Calculated properties

Formula	System	Method	Remark	Result
SiH4/CO-covered tetragonal MoSi2(112) (Si-terminated, 9.7 CO/nm²)	in-plane cell area 1.24 nm²	optB88-vdW//rev-vdW-DF2	the same calculation in rev-vdW-DF2 missed its lab check on clean surfaces; the surface itself rearranges; an adsorbed state may be short-lived; the layer has a lower arrangement that the search missed; may include a further rebuilding of the surface	binding energy to the surface (negative if bound) -0.49 eV; weakening of adsorption relative to the clean surface (positive if weaker) -0.21 eV
BMe3 adsorbed on Si(111), with one H on each top Si atom	associative (non-dissociative) adsorption at 0.87 nm⁻²	HSE06-D3//r2SCAN+rVV10	not checked against measurements	ΔE_ads (negative means binding) -0.34 eV
PtF4 adsorbed on Si-terminated PtSi(011) (axes b < a < c) precovered with 12.7 Pt per nm²	1.58 nm² cell	RPBE//rev-vdW-DF2	the same calculation in rev-vdW-DF2 missed its lab check on clean surfaces; the surface itself rearranges; the layer rearranges into a lower form than its reference; an adsorbed state may be short-lived; the layer is metastable	binding energy to the surface (negative if bound) -2.56 eV; weakening of adsorption relative to the clean surface (positive if weaker) 1.92 eV
Al(C2H5)3* on acac-precovered Al3Sc(111) (mixed Al–Sc termination, 2.5 acac ligands/nm²)	2.03 nm² cell, acac: acetylacetonate	rev-vdW-DF2	this method missed its lab check on clean surfaces	binding energy to the surface (negative if bound) -1.24 eV
pyridine adsorbed on α-cristobalite SiO2(101) with 4.9 Si-H per nm²	associative (non-dissociative) adsorption at 0.61 nm⁻²	RPBE-D3//r2SCAN+rVV10	not checked against measurements	ΔE_ads (negative means binding) -0.35 eV
RhCl(CO)2/RhSi(011) (MnP-type, b < a < c setting, Si-terminated) with 12.6 H/nm² preadsorbed	in-plane cell area 1.58 nm²	rev-vdW-DF2	this method missed its lab check on clean surfaces; the layer rearranges into a higher form than its reference, and a lower one may exist; it may split as it lands	binding energy to the surface (negative if bound) -2.40 eV; weakening of adsorption relative to the clean surface (positive if weaker) 1.12 eV
W(CO)6/aminated m-HfO2(001) (3.8 μ-NH2 and 3.8 μ-OH per nm²)	associative (non-dissociative) adsorption at 0.95 nm⁻²	RPBE-D3//r2SCAN+rVV10	not checked against measurements; the surface is metastable, as it has a lower form; at best metastable, as a reacted form is lower in r2SCAN+rVV10	ΔE_ads (negative means binding) -0.56 eV
CH3 adsorbed on Ru(0001) precovered with 2.9 tmm per nm²	1.02 nm² cell, tmm: trimethylenemethane	optB88-vdW//rev-vdW-DF2	the same calculation in rev-vdW-DF2 missed its lab check on clean surfaces	binding energy to the surface (negative if bound) -1.68 eV; weakening of adsorption relative to the clean surface (positive if weaker) 0.65 eV
Co(iPr-dad)2 adsorbed on Co/Si-terminated CoSi(100) precovered with 10.2 H per nm²	1.56 nm² cell, iPr-dad: 1,4-diisopropyl-1,4-diazabutadiene	optB88-vdW//rev-vdW-DF2	the same calculation in rev-vdW-DF2 missed its lab check on clean surfaces	binding energy to the surface (negative if bound) -1.60 eV
ClF3 adsorbed on bare hexagonal La2O3(0001)	coverage 0.83 per nm², intact	ωB97M-V//r2SCAN+rVV10	not checked against measurements; at best metastable, as a reacted form is lower in r2SCAN+rVV10	ΔE_ads (negative means binding) -1.43 eV
NF3 adsorbed on GaN(0001), with NH2 on three in four of the top Ga atoms and NH3 on the rest	coverage 0.95 per nm², intact	RPBE-D3//r2SCAN+rVV10	not checked against measurements; the slab has an unscreened polarization field	ΔE_ads (negative means binding) -0.11 eV
Ni(tmeda)Cl2 adsorbed on Al-terminated Ni2Al3(10-11)	tmeda: tetramethylethylenediamine	rev-vdW-DF2	this method missed its lab check	binding energy to the surface (negative if bound) -4.91 eV; formation energy w.r.t. Ni(s) + CH4(g) + NH3(g) + HCl(g) + H2(g) 0.19 eV
Mo(N(CH3)2)4 adsorbed on Mo(110) precovered with 14.3 Zn per nm²	1.75 nm² cell	RPBE//rev-vdW-DF2	the same calculation in rev-vdW-DF2 missed its lab check on clean surfaces	binding energy to the surface (negative if bound) -0.12 eV
pyridine adsorbed on hydroxylated α-Al2O3(1-102), with 4.1 terminal OH and 4.1 bridging OH per nm²	associative (non-dissociative) adsorption at 0.82 nm⁻²	r2SCAN+rVV10	not checked against measurements	ΔE_ads (negative means binding) -1.63 eV
CpH adsorbed on Ni-terminated δ-Ni2Si(100) (axes b < a < c) precovered with 15.3 Si per nm²	1.05 nm² cell	RPBE//rev-vdW-DF2	the same calculation in rev-vdW-DF2 missed its lab check on clean surfaces	binding energy to the surface (negative if bound) -0.34 eV; weakening of adsorption relative to the clean surface (positive if weaker) 0.65 eV
SiCl3CH3 on the Si/Ti-terminated C54 TiSi2(131) surface (a < b < c setting)	-	r2SCAN+rVV10//rev-vdW-DF2	the same calculation in rev-vdW-DF2 missed its lab check	binding energy to the surface (negative if bound) -1.00 eV; formation energy ΔEf with respect to gaseous CH4, SiH4, HCl and H2 -3.49 eV
adsorbed SnCl4 on the distorted bare c-TaN(100) surface	associative (non-dissociative) adsorption at 0.65 nm⁻²	r2SCAN+rVV10	this method missed its lab check; partly dissociated, with a bond stretched by over 18%; the thin slab distorts; the surface is metastable, as it has a lower form; at best metastable, as a reacted form is lower in r2SCAN+rVV10	ΔE_ads (negative means binding) -6.80 eV
HfBr4 on Hf/N-terminated HfN(100)	-	r2SCAN+rVV10//rev-vdW-DF2	the same calculation in rev-vdW-DF2 missed its lab check	binding energy to the surface (negative if bound) -5.15 eV; formation energy E_f with respect to solid hafnium and gaseous HBr and H2 -11.01 eV
cyclo[C(CH2)CHCHCHCH] species on Si-terminated ZrSi2(021) (indexed in the c < a < b cell)	-	RPBE//rev-vdW-DF2	the same calculation in rev-vdW-DF2 missed its lab check	binding energy to the surface (negative if bound) -1.07 eV; formation energy relative to CH4(g) and H2(g) 7.37 eV
atomic iodine on the silicon-terminated (112) face of tetragonal WSi2 precovered with bromine at 6.4 atoms/nm²	in-plane cell area 1.24 nm²	RPBE//rev-vdW-DF2	the same calculation in rev-vdW-DF2 missed its lab check on clean surfaces; the surface itself rearranges; the layer rearranges into a higher form than its reference, and a lower one may exist; the layer has a lower arrangement that the search missed	binding energy to the surface (negative if bound) -1.15 eV; weakening of adsorption relative to the clean surface (positive if weaker) 1.21 eV
CH3CHNH adsorbed on the Pt (111) facet	-	rev-vdW-DF2	this method missed its lab check	binding energy to the surface (negative if bound) -1.49 eV; formation energy relative to CH4(g), NH3(g) and H2(g) 1.23 eV
BCl3 adsorbed on bare Re(0001)	coverage 0.95 per nm², intact	rev-vdW-DF2	the same calculation in r2SCAN+rVV10 missed its lab check; at best metastable, as a reacted form is lower in r2SCAN+rVV10	ΔE_ads (negative means binding) -1.77 eV
Ti(CH3)2Cp2 adsorbed on N/Ti-terminated TiN(100)	-	optB88-vdW//rev-vdW-DF2	the same calculation in rev-vdW-DF2 missed its lab check	binding energy to the surface (negative if bound) -1.05 eV; formation energy E_f with respect to solid titanium and gaseous CH4 and H2 10.22 eV
MoF6 adsorbed on hydroxylated wurtzite ZnO(0001), with 5.6 bridging OH per nm²	coverage 0.92 per nm², intact	RPBE-D3//r2SCAN+rVV10	not checked against measurements; partly dissociated, with a bond stretched by over 18%; the slab has an unscreened polarization field; a bond of the surface opens	ΔE_ads (negative means binding) -2.69 eV